Relaxed structures from a DFT study of the reaction O-H* + SiH3(NiPr2) → O-SiH3* + HNiPr2 (first ligand exchange) on Si0.5Ge0.5(100), with OH on each dimer's Si and H on its Ge, on alternate sides of the row

They can include metastable forms and reference structures, such as a clean host or a free molecule. Learned potentials proposed many of the starting structures, and made any amorphous part.

A slab (C6Ge28H41NO4Si29), relaxed in r2SCAN+rVV10 with the first 32 atoms held:
109
Lattice="11.0667 0 0 0 11.0667 0 0 0 30" pbc="T T F"
H 3.598 0.842 6.015
H 9.121 0.841 6.005
H 4.704 1.916 6.021
H 10.257 1.954 6.036
H 0.807 3.582 6.037
H 6.372 3.599 6.016
H 1.93 4.685 6.029
H 7.483 4.721 6.046
H 9.133 6.326 6.044
H 3.584 6.371 6
H 4.724 7.489 6.036
H 10.237 7.505 6.044
H 0.831 9.102 6.049
H 6.342 9.119 6.042
H 1.928 10.234 6.016
H 7.467 10.225 6.018
Ge 2.767 0 6.959
Ge 8.3 0 6.959
Si 0 2.767 6.959
Ge 5.533 2.767 6.959
Ge 2.767 5.533 6.959
Si 8.3 5.533 6.959
Si 0 8.3 6.959
Si 5.533 8.3 6.959
Si 1.383 1.383 8.343
Ge 6.917 1.383 8.343
Si 4.15 4.15 8.343
Ge 9.683 4.15 8.343
Si 1.383 6.917 8.343
Si 6.917 6.917 8.343
Ge 4.15 9.683 8.343
Ge 9.683 9.683 8.343
Si 2.721 2.815 9.673
Si 0.051 5.517 9.704
Ge 5.532 5.529 9.721
Ge 2.752 8.273 9.742
Si 8.263 8.304 9.687
Si 5.547 11.055 9.714
Ge 0.003 0.036 9.764
Ge 8.333 2.737 9.785
Ge 4.117 1.4 10.984
Ge 9.672 6.908 10.992
Si 1.369 4.137 11.138
Si 6.931 4.156 11.059
Si 1.393 9.683 11.068
Si 9.722 1.398 11.222
Ge 4.152 6.906 11.219
Ge 6.911 9.674 11.156
Si 8.287 5.534 12.341
Si 2.77 11.059 12.339
Ge 5.527 2.787 12.387
Ge 11.06 8.307 12.408
Si 0.036 2.773 12.57
Ge 2.718 5.495 12.643
Si 5.539 8.301 12.603
Ge 8.345 11.065 12.625
Si 1.455 1.29 13.8
Ge 9.641 4.246 13.845
Si 6.984 6.84 13.797
Si 4.093 9.765 13.792
Ge 6.842 1.436 13.928
Si 9.765 9.618 13.924
Ge 4.211 4.084 13.99
Ge 1.279 6.961 14.007
Si 5.024 0.409 15.09
Ge 3.274 2.132 15.133
Ge 7.782 3.333 15.146
Si 6.07 5.102 15.115
Ge 8.769 7.786 15.099
Ge 2.283 8.907 15.095
Si 0.498 10.612 15.074
Si 10.483 6.021 15.215
H 8.251 8.168 16.499
H 2.762 8.652 16.533
O 0.062 0.001 16.617
H 2.834 2.399 16.586
H 8.184 2.987 16.592
O 5.401 10.896 16.602
O 10.663 5.43 16.723
O 5.679 5.614 16.651
H 2.048 4.95 16.836
H 0.545 0.751 16.977
H 6.273 6.276 17.018
H 6.002 0.366 17.125
H 0.107 5.863 17.468
H 0.705 8.116 17.505
H 3.625 4.767 17.61
C 2.566 4.942 17.795
H 2.71 7.061 17.864
H 2.175 4.106 18.38
H 9.522 7.411 18.378
C 2.394 6.26 18.539
H 9.847 9.145 18.507
C 0.552 7.949 18.581
N 0.954 6.537 18.837
C 10.141 8.16 18.872
H 2.44 8.942 19.062
H 1.021 9.982 19.076
C 1.385 8.985 19.33
H 4.342 6.228 19.462
C 3.297 6.291 19.772
H 9.852 5.486 19.948
H 9.937 8.128 19.947
Si 0.232 5.688 20.187
H 0.887 4.365 20.282
H 3.1 5.433 20.421
H 3.164 7.2 20.357
H 1.291 8.849 20.411
H 0.394 6.385 21.493

A slab (C6Ge28H41NO4Si29), relaxed in r2SCAN+rVV10 with the first 32 atoms held:
109
Lattice="11.0667 0 0 0 11.0667 0 0 0 30" pbc="T T F"
H 3.598 0.842 6.015
H 9.121 0.841 6.005
H 4.704 1.916 6.021
H 10.257 1.954 6.036
H 0.807 3.582 6.037
H 6.372 3.599 6.016
H 1.93 4.685 6.029
H 7.483 4.721 6.046
H 9.133 6.326 6.044
H 3.584 6.371 6
H 4.724 7.489 6.036
H 10.237 7.505 6.044
H 0.831 9.102 6.049
H 6.342 9.119 6.042
H 1.928 10.234 6.016
H 7.467 10.225 6.018
Ge 2.767 0 6.959
Ge 8.3 0 6.959
Si 0 2.767 6.959
Ge 5.533 2.767 6.959
Ge 2.767 5.533 6.959
Si 8.3 5.533 6.959
Si 0 8.3 6.959
Si 5.533 8.3 6.959
Si 1.383 1.383 8.343
Ge 6.917 1.383 8.343
Si 4.15 4.15 8.343
Ge 9.683 4.15 8.343
Si 1.383 6.917 8.343
Si 6.917 6.917 8.343
Ge 4.15 9.683 8.343
Ge 9.683 9.683 8.343
Si 2.724 2.812 9.674
Si 0.052 5.518 9.703
Ge 5.53 5.531 9.719
Ge 2.752 8.274 9.743
Si 8.26 8.306 9.687
Si 5.548 11.054 9.715
Ge 0.004 0.035 9.762
Ge 8.332 2.736 9.785
Ge 4.119 1.396 10.99
Ge 9.672 6.911 10.988
Si 1.374 4.139 11.133
Si 6.926 4.156 11.054
Si 1.395 9.687 11.07
Si 9.719 1.39 11.219
Ge 4.158 6.912 11.221
Ge 6.906 9.671 11.162
Si 8.282 5.537 12.331
Ge 5.527 2.789 12.388
Ge 11.056 8.315 12.404
Si 2.777 11.052 12.351
Si 0.04 2.766 12.552
Ge 2.725 5.5 12.637
Si 5.536 8.306 12.622
Ge 8.342 11.058 12.63
Si 1.458 1.295 13.792
Ge 9.636 4.23 13.811
Si 6.992 6.84 13.803
Si 4.084 9.76 13.832
Ge 6.836 1.431 13.929
Si 9.765 9.617 13.936
Ge 4.219 4.096 13.992
Ge 1.283 6.971 13.986
Si 5.011 0.428 15.107
Ge 3.263 2.156 15.134
Ge 7.794 3.321 15.135
Si 6.093 5.094 15.115
Ge 8.79 7.763 15.109
Ge 2.259 8.902 15.131
Si 0.492 10.634 15.078
Si 10.5 5.991 15.166
H 8.312 8.109 16.536
O 0.046 0.084 16.595
H 2.813 2.449 16.582
H 8.207 2.989 16.582
O 10.715 5.341 16.646
H 2.697 8.589 16.573
O 5.388 10.948 16.632
O 5.752 5.59 16.667
H 0.507 0.863 16.92
H 2.242 6.053 16.947
H 6.253 6.356 16.965
H 5.943 0.462 17.158
H 0.029 5.8 17.445
H 10.913 8.1 17.378
H 2.326 4.533 17.839
C 2.605 5.589 17.866
H 3.693 5.649 17.863
C 0.002 8.481 18.39
H 1.005 8.907 18.437
H 10.367 9.3 18.544
H 2.247 7.339 19.027
H 0.522 3.516 19.15
N 0.538 6.151 19.111
C 2.024 6.271 19.097
H 9.463 4.698 19.333
H 9.796 7.105 19.393
C 10.854 7.394 19.436
Si 10.888 4.683 19.733
H 3.756 5.942 20.346
H 2.568 4.649 20.438
C 2.685 5.734 20.367
C 0.072 7.934 20.836
H 1.107 8.273 20.919
H 10.495 8.79 21.046
H 10.947 4.555 21.217
H 2.264 6.182 21.268
H 10.962 7.178 21.603

A slab (C6Ge28H41NO4Si29), relaxed in r2SCAN+rVV10 with the first 32 atoms held:
109
Lattice="11.0667 0 0 0 11.0667 0 0 0 30" pbc="T T F"
H 3.598 0.842 6.015
H 9.121 0.841 6.005
H 4.704 1.916 6.021
H 10.257 1.954 6.036
H 0.807 3.582 6.037
H 6.372 3.599 6.016
H 1.93 4.685 6.029
H 7.483 4.721 6.046
H 9.133 6.326 6.044
H 3.584 6.371 6
H 4.724 7.489 6.036
H 10.237 7.505 6.044
H 0.831 9.102 6.049
H 6.342 9.119 6.042
H 1.928 10.234 6.016
H 7.467 10.225 6.018
Ge 2.767 0 6.959
Ge 8.3 0 6.959
Si 0 2.767 6.959
Ge 5.533 2.767 6.959
Ge 2.767 5.533 6.959
Si 8.3 5.533 6.959
Si 0 8.3 6.959
Si 5.533 8.3 6.959
Si 1.383 1.383 8.343
Ge 6.917 1.383 8.343
Si 4.15 4.15 8.343
Ge 9.683 4.15 8.343
Si 1.383 6.917 8.343
Si 6.917 6.917 8.343
Ge 4.15 9.683 8.343
Ge 9.683 9.683 8.343
Si 2.723 2.811 9.674
Si 0.046 5.52 9.704
Ge 5.534 5.531 9.719
Ge 2.755 8.274 9.743
Si 8.258 8.305 9.689
Si 5.55 11.049 9.714
Ge 0.003 0.039 9.76
Ge 8.333 2.737 9.787
Ge 4.119 1.39 10.982
Ge 9.663 6.908 10.995
Si 1.367 4.137 11.13
Si 6.932 4.161 11.058
Si 1.396 9.692 11.062
Si 9.717 1.39 11.223
Ge 4.165 6.915 11.221
Ge 6.906 9.669 11.168
Si 2.778 11.052 12.348
Ge 5.531 2.781 12.373
Si 8.275 5.542 12.356
Ge 11.055 8.322 12.389
Si 0.033 2.768 12.558
Ge 2.724 5.499 12.618
Si 5.542 8.302 12.635
Ge 8.344 11.056 12.637
Si 1.46 1.296 13.789
Ge 9.64 4.237 13.833
Si 6.989 6.84 13.849
Si 4.083 9.762 13.831
Ge 6.832 1.433 13.929
Si 9.767 9.606 13.936
Ge 4.22 4.09 13.958
Ge 1.284 6.975 13.957
Si 5.005 0.432 15.107
Ge 3.262 2.168 15.128
Ge 7.789 3.318 15.149
Si 6.074 5.072 15.136
Ge 8.806 7.761 15.138
Ge 2.256 8.895 15.123
Si 0.492 10.632 15.068
Si 10.537 5.998 15.177
O 0.04 0.099 16.579
H 2.817 2.493 16.57
H 8.198 2.967 16.593
O 10.908 5.38 16.638
H 8.346 8.15 16.556
H 2.68 8.563 16.568
O 5.387 10.938 16.625
O 5.765 5.457 16.724
H 0.589 0.801 16.941
H 5.199 6.22 16.878
H 5.968 0.43 17.148
H 10.77 5.825 17.525
H 0.281 8.165 17.591
H 8.343 5.523 17.857
H 10.583 9.494 18.455
H 2.115 6.503 18.601
H 9.16 7.55 18.624
C 11.044 8.515 18.581
C 8.293 5.268 18.916
H 10.109 4.184 18.996
H 7.713 4.348 19.001
N 10.607 6.174 19.2
C 10.065 7.554 19.238
H 0.883 8.652 19.181
H 7.736 6.052 19.433
C 9.675 5.047 19.512
H 1.398 4.428 19.621
Si 1.219 5.898 19.613
C 9.691 8.046 20.635
H 9.385 9.094 20.586
H 1.609 6.435 20.947
C 9.591 4.691 20.997
H 9.013 3.773 21.12
H 8.863 7.48 21.059
H 10.542 7.973 21.316
H 10.582 4.517 21.423
H 9.105 5.473 21.58

A slab (C6Ge28H41NO4Si29), relaxed in r2SCAN+rVV10 with the first 32 atoms held:
109
Lattice="11.0667 0 0 0 11.0667 0 0 0 30" pbc="T T F"
H 3.598 0.842 6.015
H 9.121 0.841 6.006
H 4.704 1.916 6.021
H 10.257 1.954 6.036
H 0.807 3.582 6.037
H 6.372 3.599 6.017
H 1.93 4.685 6.029
H 7.483 4.721 6.046
H 9.133 6.326 6.044
H 3.584 6.371 6
H 4.724 7.488 6.036
H 10.237 7.505 6.044
H 0.831 9.102 6.049
H 6.342 9.119 6.042
H 1.928 10.234 6.017
H 7.467 10.225 6.018
Ge 2.767 0 6.959
Ge 8.3 0 6.959
Si 0 2.767 6.959
Ge 5.533 2.767 6.959
Ge 2.767 5.533 6.959
Si 8.3 5.533 6.959
Si 0 8.3 6.959
Si 5.533 8.3 6.959
Si 1.383 1.383 8.343
Ge 6.917 1.383 8.343
Si 4.15 4.15 8.343
Ge 9.683 4.15 8.343
Si 1.383 6.917 8.343
Si 6.917 6.917 8.343
Ge 4.15 9.683 8.343
Ge 9.683 9.683 8.343
Si 2.721 2.815 9.673
Si 0.048 5.519 9.704
Ge 5.532 5.53 9.719
Ge 2.752 8.274 9.743
Si 8.263 8.305 9.688
Si 5.548 11.053 9.714
Ge 0.003 0.034 9.763
Ge 8.333 2.736 9.786
Ge 4.117 1.398 10.982
Ge 9.67 6.908 10.996
Si 1.367 4.139 11.134
Si 6.93 4.157 11.057
Si 1.393 9.684 11.07
Si 9.72 1.392 11.222
Ge 4.157 6.91 11.219
Ge 6.912 9.672 11.159
Si 8.278 5.538 12.346
Si 2.771 11.061 12.341
Ge 5.529 2.782 12.381
Ge 11.062 8.308 12.411
Si 0.035 2.769 12.562
Ge 2.719 5.499 12.634
Si 5.543 8.302 12.61
Ge 8.346 11.06 12.632
Si 1.451 1.293 13.799
Ge 9.636 4.236 13.83
Si 6.981 6.841 13.817
Si 4.098 9.77 13.795
Ge 6.842 1.437 13.932
Si 9.764 9.611 13.935
Ge 4.209 4.082 13.974
Ge 1.29 6.966 14.005
Si 5.017 0.42 15.093
Ge 3.268 2.142 15.129
Ge 7.779 3.337 15.147
Si 6.053 5.095 15.116
Ge 8.783 7.766 15.115
Ge 2.289 8.916 15.099
Si 0.496 10.616 15.075
Si 10.495 6.001 15.189
H 8.316 8.123 16.542
H 2.765 8.667 16.541
O 0.044 0.015 16.609
H 2.833 2.426 16.581
H 8.186 2.994 16.593
O 5.385 10.92 16.612
O 10.697 5.363 16.682
O 5.617 5.579 16.65
H 0.612 0.668 17.029
H 6.197 6.236 17.047
H 0.191 8.279 16.981
H 5.965 0.409 17.14
H 11.061 5.866 17.46
H 2.319 6.861 17.538
H 1.696 4.451 17.552
H 3.423 4.747 17.801
C 2.431 4.865 18.241
C 2.181 6.347 18.498
Si 0.207 8.235 18.461
N 0.771 6.636 18.89
H 9.897 8.408 18.976
H 1.068 9.336 18.968
H 4.217 6.744 19.072
H 2.412 4.281 19.165
H 10.02 4.634 19.166
C 3.214 6.903 19.474
H 3.08 7.973 19.643
H 9.262 6.137 19.703
C 10.003 5.377 19.965
C 0.31 6.009 20.155
H 1.019 5.207 20.374
H 3.159 6.388 20.437
H 9.674 4.893 20.887
H 10.628 7.753 21.216
C 0.313 6.97 21.344
H 1.285 7.446 21.474
H 0.07 6.434 22.264

A slab (Ge28H26O4Si29), relaxed in r2SCAN+rVV10 with the first 32 atoms held:
87
Lattice="11.0667 0 0 0 11.0667 0 0 0 30" pbc="T T F"
H 3.598 0.842 6.015
H 9.121 0.841 6.005
H 4.704 1.916 6.021
H 10.257 1.954 6.036
H 0.807 3.582 6.037
H 6.372 3.599 6.017
H 1.93 4.685 6.029
H 7.483 4.721 6.046
H 9.133 6.326 6.044
H 3.584 6.371 6
H 4.724 7.489 6.036
H 10.237 7.505 6.044
H 0.831 9.102 6.049
H 6.342 9.119 6.042
H 1.928 10.234 6.017
H 7.467 10.225 6.018
Ge 2.767 0 6.959
Ge 8.3 0 6.959
Si 0 2.767 6.959
Ge 5.533 2.767 6.959
Ge 2.767 5.533 6.959
Si 8.3 5.533 6.959
Si 0 8.3 6.959
Si 5.533 8.3 6.959
Si 1.383 1.383 8.343
Ge 6.917 1.383 8.343
Si 4.15 4.15 8.343
Ge 9.683 4.15 8.343
Si 1.383 6.917 8.343
Si 6.917 6.917 8.343
Ge 4.15 9.683 8.343
Ge 9.683 9.683 8.343
Si 2.723 2.809 9.675
Si 0.048 5.517 9.703
Ge 5.536 5.529 9.72
Ge 2.755 8.275 9.742
Si 8.256 8.306 9.688
Si 5.547 11.051 9.715
Ge 0.003 0.04 9.76
Ge 8.334 2.738 9.787
Ge 4.116 1.389 10.989
Ge 9.663 6.905 10.99
Si 1.365 4.133 11.131
Si 6.935 4.159 11.062
Si 1.399 9.696 11.06
Si 9.721 1.394 11.223
Ge 4.163 6.912 11.218
Ge 6.904 9.671 11.166
Ge 5.532 2.78 12.377
Si 8.277 5.543 12.359
Ge 11.053 8.324 12.377
Si 2.77 11.055 12.36
Si 0.038 2.765 12.569
Ge 2.727 5.491 12.615
Si 5.537 8.302 12.63
Ge 8.344 11.06 12.628
Si 1.455 1.293 13.815
Ge 9.641 4.235 13.844
Si 6.983 6.844 13.842
Si 4.081 9.759 13.833
Ge 6.835 1.428 13.93
Ge 1.293 6.982 13.942
Si 9.77 9.613 13.918
Ge 4.222 4.09 13.964
Si 5.012 0.423 15.109
Ge 3.275 2.16 15.132
Ge 7.782 3.32 15.149
Si 6.076 5.078 15.137
Si 10.513 6.055 15.14
Ge 8.786 7.79 15.123
Ge 2.255 8.89 15.127
Si 0.484 10.617 15.083
O 0.012 0.01 16.605
H 2.856 2.476 16.581
H 8.19 2.984 16.597
H 8.367 8.148 16.556
H 2.667 8.539 16.568
O 5.379 10.924 16.625
H 0.158 3.082 16.719
O 5.791 5.456 16.725
O 10.847 5.615 16.69
H 5.301 6.263 16.909
H 0.503 0.737 17
H 5.93 0.419 17.178
Si 0.139 4.294 17.587
H 1.476 4.469 18.201
H 10.186 4.118 18.645

A slab (Ge28H26O4Si29), relaxed in r2SCAN+rVV10 with the first 32 atoms held:
87
Lattice="11.0667 0 0 0 11.0667 0 0 0 30" pbc="T T F"
H 3.598 0.842 6.015
H 9.121 0.841 6.005
H 4.704 1.916 6.021
H 10.257 1.954 6.036
H 0.807 3.582 6.037
H 6.372 3.599 6.017
H 1.93 4.685 6.029
H 7.483 4.721 6.046
H 9.133 6.326 6.044
H 3.584 6.371 6
H 4.724 7.489 6.036
H 10.237 7.505 6.044
H 0.831 9.102 6.049
H 6.342 9.119 6.042
H 1.928 10.234 6.017
H 7.467 10.225 6.018
Ge 2.767 0 6.959
Ge 8.3 0 6.959
Si 0 2.767 6.959
Ge 5.533 2.767 6.959
Ge 2.767 5.533 6.959
Si 8.3 5.533 6.959
Si 0 8.3 6.959
Si 5.533 8.3 6.959
Si 1.383 1.383 8.343
Ge 6.917 1.383 8.343
Si 4.15 4.15 8.343
Ge 9.683 4.15 8.343
Si 1.383 6.917 8.343
Si 6.917 6.917 8.343
Ge 4.15 9.683 8.343
Ge 9.683 9.683 8.343
Si 2.723 2.808 9.675
Si 0.049 5.514 9.702
Ge 5.538 5.529 9.72
Ge 2.756 8.275 9.742
Si 8.255 8.305 9.687
Si 5.544 11.053 9.715
Ge 0.002 0.043 9.76
Ge 8.335 2.739 9.787
Ge 4.114 1.389 10.993
Ge 9.661 6.902 10.985
Si 1.366 4.13 11.133
Si 6.937 4.159 11.064
Si 1.402 9.701 11.058
Si 9.721 1.396 11.225
Ge 4.166 6.913 11.217
Ge 6.902 9.672 11.163
Ge 5.531 2.783 12.376
Si 8.286 5.538 12.363
Ge 11.054 8.324 12.361
Si 2.769 11.056 12.369
Si 0.038 2.764 12.577
Ge 2.732 5.488 12.611
Si 5.536 8.306 12.63
Ge 8.337 11.063 12.624
Si 1.456 1.295 13.83
Si 6.98 6.84 13.834
Si 4.083 9.759 13.842
Ge 6.833 1.435 13.929
Ge 9.641 4.229 13.861
Ge 1.296 6.984 13.918
Si 9.771 9.614 13.9
Ge 4.211 4.077 13.965
Si 5.015 0.428 15.114
Si 6.043 5.092 15.124
Si 10.533 6.053 15.132
Ge 8.796 7.78 15.103
Ge 2.251 8.882 15.123
Si 0.488 10.611 15.078
Ge 3.269 2.16 15.154
Ge 7.767 3.332 15.154
H 8.382 8.141 16.546
O 0.096 0.104 16.591
H 2.849 2.494 16.593
H 8.172 2.983 16.599
H 2.644 8.525 16.567
O 5.418 10.93 16.622
H 2.392 5.367 16.651
O 5.581 5.541 16.653
O 10.913 5.658 16.684
H 6.121 6.206 17.088
H 5.862 0.483 17.207
H 10.68 10.567 17.162
Si 1.214 5.387 17.557
H 1.085 4.085 18.25
H 1.373 6.47 18.556

A slab (Ge28H26O4Si29), relaxed in r2SCAN+rVV10 with the first 32 atoms held:
87
Lattice="11.0667 0 0 0 11.0667 0 0 0 30" pbc="T T F"
H 3.598 0.842 6.015
H 9.121 0.841 6.005
H 4.704 1.916 6.021
H 10.257 1.954 6.036
H 0.807 3.582 6.037
H 6.372 3.599 6.017
H 1.93 4.685 6.029
H 7.483 4.721 6.046
H 9.133 6.326 6.044
H 3.584 6.371 6
H 4.724 7.489 6.036
H 10.237 7.505 6.044
H 0.831 9.102 6.049
H 6.342 9.119 6.042
H 1.928 10.234 6.017
H 7.467 10.225 6.018
Ge 2.767 0 6.959
Ge 8.3 0 6.959
Si 0 2.767 6.959
Ge 5.533 2.767 6.959
Ge 2.767 5.533 6.959
Si 8.3 5.533 6.959
Si 0 8.3 6.959
Si 5.533 8.3 6.959
Si 1.383 1.383 8.343
Ge 6.917 1.383 8.343
Si 4.15 4.15 8.343
Ge 9.683 4.15 8.343
Si 1.383 6.917 8.343
Si 6.917 6.917 8.343
Ge 4.15 9.683 8.343
Ge 9.683 9.683 8.343
Si 2.723 2.808 9.675
Si 0.047 5.516 9.704
Ge 5.538 5.529 9.72
Ge 2.756 8.275 9.741
Si 8.256 8.305 9.688
Si 5.547 11.05 9.716
Ge 0.001 0.043 9.759
Ge 8.334 2.739 9.787
Ge 4.116 1.389 10.99
Ge 9.661 6.904 10.99
Si 1.366 4.13 11.131
Si 6.936 4.159 11.065
Si 1.398 9.699 11.056
Si 9.717 1.394 11.225
Ge 4.168 6.914 11.216
Ge 6.905 9.67 11.167
Ge 5.531 2.781 12.377
Si 8.279 5.543 12.365
Ge 11.049 8.332 12.367
Si 2.768 11.055 12.359
Si 0.036 2.763 12.571
Ge 2.734 5.489 12.607
Si 5.541 8.301 12.634
Ge 8.342 11.059 12.633
Si 1.453 1.291 13.819
Si 4.082 9.76 13.833
Ge 6.828 1.427 13.934
Ge 9.641 4.234 13.853
Si 6.987 6.843 13.851
Ge 1.293 6.982 13.913
Si 9.775 9.615 13.924
Ge 4.22 4.089 13.965
Si 4.998 0.43 15.115
Ge 3.263 2.171 15.138
Si 6.072 5.076 15.142
Si 10.532 6.053 15.133
Ge 8.797 7.784 15.127
Ge 2.261 8.871 15.119
Si 0.512 10.596 15.093
Ge 7.779 3.317 15.153
H 2.835 2.495 16.58
H 8.19 2.97 16.598
H 8.384 8.141 16.562
H 2.661 8.515 16.562
O 5.361 10.919 16.627
O 5.777 5.45 16.729
O 10.929 5.618 16.671
O 0.2 10.993 16.674
H 10.902 0.799 16.844
H 2.415 5.399 16.756
H 5.218 6.212 16.905
H 5.741 0.471 17.255
Si 1.191 5.405 17.606
H 1.071 4.103 18.304
H 1.29 6.5 18.598

A slab (Ge28H26O4Si29), relaxed in r2SCAN+rVV10 with the first 32 atoms held:
87
Lattice="11.0667 0 0 0 11.0667 0 0 0 30" pbc="T T F"
H 3.598 0.842 6.015
H 9.121 0.841 6.006
H 4.704 1.916 6.021
H 10.257 1.954 6.036
H 0.807 3.582 6.037
H 6.372 3.599 6.017
H 1.93 4.685 6.029
H 7.483 4.721 6.046
H 9.133 6.326 6.044
H 3.584 6.371 6
H 4.724 7.488 6.036
H 10.237 7.505 6.044
H 0.831 9.102 6.049
H 6.342 9.119 6.042
H 1.928 10.234 6.017
H 7.467 10.225 6.018
Ge 2.767 0 6.959
Ge 8.3 0 6.959
Si 0 2.767 6.959
Ge 5.533 2.767 6.959
Ge 2.767 5.533 6.959
Si 8.3 5.533 6.959
Si 0 8.3 6.959
Si 5.533 8.3 6.959
Si 1.383 1.383 8.343
Ge 6.917 1.383 8.343
Si 4.15 4.15 8.343
Ge 9.683 4.15 8.343
Si 1.383 6.917 8.343
Si 6.917 6.917 8.343
Ge 4.15 9.683 8.343
Ge 9.683 9.683 8.343
Si 2.723 2.808 9.675
Si 0.047 5.517 9.703
Ge 5.539 5.528 9.72
Ge 2.755 8.274 9.742
Si 8.256 8.305 9.688
Si 5.546 11.052 9.715
Ge 0.001 0.042 9.759
Ge 8.334 2.738 9.787
Ge 4.116 1.389 10.991
Ge 9.661 6.904 10.989
Si 1.365 4.132 11.131
Si 6.936 4.158 11.065
Si 1.398 9.698 11.057
Si 9.72 1.395 11.225
Ge 4.166 6.912 11.216
Ge 6.904 9.672 11.165
Ge 5.53 2.781 12.379
Si 8.286 5.537 12.363
Ge 11.049 8.33 12.369
Si 2.772 11.051 12.36
Si 0.038 2.765 12.572
Ge 2.729 5.491 12.612
Si 5.538 8.303 12.628
Ge 8.34 11.063 12.629
Si 1.453 1.288 13.814
Si 6.983 6.841 13.833
Si 4.082 9.754 13.835
Ge 6.835 1.433 13.932
Ge 9.641 4.229 13.859
Ge 1.292 6.986 13.921
Si 9.767 9.615 13.918
Ge 4.211 4.082 13.967
Si 5.014 0.42 15.107
Ge 3.271 2.152 15.136
Si 6.046 5.095 15.126
Si 10.525 6.056 15.133
Ge 8.79 7.781 15.116
Ge 2.254 8.882 15.124
Si 0.489 10.607 15.082
Ge 7.767 3.332 15.156
H 2.845 2.458 16.585
H 8.172 2.987 16.602
H 2.368 5.262 16.632
H 8.37 8.131 16.555
H 2.651 8.519 16.566
O 5.389 10.925 16.623
O 0.002 11.063 16.602
O 5.587 5.547 16.655
O 10.904 5.651 16.683
H 0.602 0.563 17.094
H 6.086 6.258 17.065
H 5.955 0.415 17.163
Si 1.188 5.265 17.534
H 1.001 3.916 18.12
H 1.387 6.253 18.619

A slab (Ge28H26O4Si29), relaxed in r2SCAN+rVV10 with the first 32 atoms held:
87
Lattice="11.0667 0 0 0 11.0667 0 0 0 30" pbc="T T F"
H 3.598 0.842 6.015
H 9.121 0.841 6.005
H 4.704 1.916 6.021
H 10.257 1.954 6.036
H 0.807 3.582 6.037
H 6.372 3.599 6.017
H 1.93 4.685 6.029
H 7.483 4.721 6.046
H 9.133 6.326 6.044
H 3.584 6.371 6
H 4.724 7.489 6.036
H 10.237 7.505 6.044
H 0.831 9.102 6.049
H 6.342 9.119 6.042
H 1.928 10.234 6.017
H 7.467 10.225 6.018
Ge 2.767 0 6.959
Ge 8.3 0 6.959
Si 0 2.767 6.959
Ge 5.533 2.767 6.959
Ge 2.767 5.533 6.959
Si 8.3 5.533 6.959
Si 0 8.3 6.959
Si 5.533 8.3 6.959
Si 1.383 1.383 8.343
Ge 6.917 1.383 8.343
Si 4.15 4.15 8.343
Ge 9.683 4.15 8.343
Si 1.383 6.917 8.343
Si 6.917 6.917 8.343
Ge 4.15 9.683 8.343
Ge 9.683 9.683 8.343
Si 2.723 2.808 9.675
Si 0.047 5.517 9.703
Ge 5.539 5.528 9.72
Ge 2.756 8.275 9.741
Si 8.256 8.305 9.688
Si 5.547 11.05 9.715
Ge 0.001 0.043 9.759
Ge 8.334 2.739 9.787
Ge 4.117 1.39 10.989
Ge 9.661 6.904 10.991
Si 1.364 4.131 11.13
Si 6.937 4.159 11.066
Si 1.398 9.698 11.055
Si 9.718 1.396 11.225
Ge 4.166 6.913 11.215
Ge 6.906 9.67 11.167
Ge 5.531 2.781 12.379
Si 8.282 5.541 12.367
Ge 11.05 8.331 12.369
Si 2.771 11.053 12.357
Si 0.036 2.766 12.572
Ge 2.73 5.489 12.607
Si 5.54 8.3 12.631
Ge 8.341 11.062 12.632
Si 1.453 1.289 13.811
Si 6.984 6.841 13.847
Si 4.084 9.758 13.831
Ge 6.832 1.431 13.936
Ge 9.641 4.234 13.861
Ge 1.293 6.983 13.918
Si 9.767 9.611 13.92
Ge 4.218 4.091 13.964
Si 5.004 0.426 15.112
Ge 3.266 2.164 15.129
Si 6.07 5.077 15.141
Si 10.529 6.059 15.139
Ge 8.789 7.785 15.127
Ge 2.256 8.883 15.114
Si 0.489 10.606 15.079
Ge 7.778 3.32 15.162
H 2.834 2.478 16.576
H 8.179 2.978 16.608
H 8.373 8.148 16.559
H 2.658 8.529 16.56
O 5.359 10.926 16.63
O 0.01 11.053 16.603
O 5.765 5.466 16.724
O 10.919 5.644 16.682
H 2.404 5.418 16.777
H 5.244 6.258 16.886
H 0.625 0.527 17.106
H 5.881 0.432 17.198
Si 1.17 5.337 17.606
H 1.05 3.974 18.174
H 1.245 6.328 18.704
